Simulation summary

At the GGA-PBEsol level, the polar Pca2₁ phase of ZrO2 with 25 cat.% Ce (relaxed lattice parameters and positions (zero stress), one Zr24Ce8O64 SQS, no configurational averaging) (remark: not checked against measurements; the polar phase is strongly distorted) shows an isotropic aggregate bulk modulus, (K_V + K_R)/2 of 196 GPa and a G_H of 80 GPa.